formula & space group & theory & m$_{e}$* [m0] \\
\hline
rhombohedral GaInSSe & #160 & GGA-PBEsol & 0.11 \\